When As₄Eu₃P₂Zn₆ (C2/m, no. 12) is calculated with PBE+D3(BJ)+U (remark: doubtful: it includes the strain energy of another functional's geometry), the energy of mixing from EuZn2P2 and EuZn2As2 in the P-3m1 structure is 2.612 meV/atom.